DFT results

pristine (0001) facet of α-phase Al2O3, C atom (in C2H3O2; bonded to 3 H and C) of reacted acetic acid (split into C2H3O2 (on Al) and H (on O)), adsorbate coverage of 0.73 per nm² | r2SCAN on r2SCAN+rVV10 geometries (remark: other products may be lower) | Bader charge of C (ground state) -0.05 e | Bader charge of C (with the core hole, counting its charge) -1.08 e | adsorbate's gain of Bader electrons with the core hole (which overstates the charge transfer) 0.08
shorted MIM capacitor with a wurtzite Ga0.67Sc0.33N(0001) dielectric and Al(111) electrodes, 8 cation planes thick, ordered alloy with zigzag chains of the rarer cation, fcc Al strained to fit the film, single domain | PBEsol with a finer k-mesh on r2SCAN+rVV10 geometries (remark: the same calculation in r2SCAN+rVV10 missed its lab check; an electrode reconstructed; an interface reacted; includes any change in the interface's bonding) | change in the electron barrier on polarization switching (pointing away from the electrode minus toward it) -0.17 eV
CuAl2 (space group I4/mcm), free-standing 0.57 nm thick (110) film, 5 atomic layers, both faces Al-terminated and cut 1.35 Å above the next Al layer, with 4.9 Cl atoms/nm² adsorbed in an ordered layer on the top face, 300 K, current along [001] | PBEsol on rescaled r2SCAN geometries (remark: not checked against measurements) | ballistic conductance per width (Fermi level shifted by -0.2 eV) 3.22 G₀/nm | ballistic conductance per width (Fermi level shifted by -0.1 eV) 4.01 G₀/nm | ballistic conductance per width (Fermi level shifted by +0.1 eV) 4.60 G₀/nm | ballistic conductance per width (Fermi level shifted by +0.2 eV) 4.23 G₀/nm
amorphous InGaZnO4 of low density (4.75 g/cm³), In atom (bonded to 5 O at 2.01 to 2.35 Å), defect-free, quenched sample 2 | r2SCAN with semicore states (remark: such values missed their lab check, which had only other elements; a learned potential made the glass) | quadrupole coupling C_Q of ¹¹⁵In -198 MHz
H/4H-SiC(0001) at a coverage of one H on every surface Si site, etch step (*C)3SiH + HF(g) + H2O(g) → (*C)3SiF + H2(g) + H2O(g) (HF replacing H, with H2O as the proton's relay), supercell cross-section 0.98 nm² | r2SCAN+rVV10 (remark: this method missed its lab check on barriers; on the hexagonally stacked one of this polytype's two terraces) | activation barrier (from the adsorbed state) 1.36 eV | transition-state energy (relative to the separated reactants) 0.71 eV | reverse barrier (from the adsorbed products) 2.33 eV
amorphous Si3N4 with 4.3 NH2 and 4.3 NH per 100 Å² of surface, reaction [C5H7O2]* + Mo(PhEt)2 → [C5H7O2]Mo(PhEt)* + PhEt (Mo(PhEt)2 = bis(ethylbenzene)molybdenum) at a full inhibitor layer of acetylacetone (enol) (bound by Hacac + NH2* → C5H7O2* + NH3; 3.4 per nm²), less one molecule per cell,, simulation cell cross-section 1.16 nm² | r2SCAN+rVV10 (remark: not checked against measurements; crowded by its periodic images; from a constrained structure, not a true saddle; its edge-sharing tetrahedra may be unusually reactive; one patch of a glass that a learned potential made; the slab has a lower form; the top may be a constrained point on the way into the layer) | activation barrier (from the adsorbed state) 1.35 eV
bare Ru(0001), (2,4-dimethylpentadienyl)(ethylcyclopentadienyl)ruthenium adsorbed on a full inhibitor layer of bis(dimethylamino)dimethylsilane (bound by SiMe2(NMe2)2 → SiC6H17N2* + ½ H2; 1.9 per nm²), 1.57 nm² cell | r2SCAN+rVV10 | shortest distance from the molecule's C to an inhibitor's H 2.63 Å | height of the precursor's Ru above the undisturbed layer's top heavy atom 1.7 Å | net Bader charge of the adsorbed molecule 0.00 e
monoclinic HfO2 (space group P21/c, #14), substitutional Mn on the Hf site (Mn(Hf)), μ_tot(q = 0) = 3 μB, μ_tot(q = -1) = 4 μB | r2SCAN (remark: such energies were too low in their lab check) | vertical emission energy if radiative (electron capture at charge 0) 1.58 eV | vertical photoionization energy (electron release from charge -1) 3.92 eV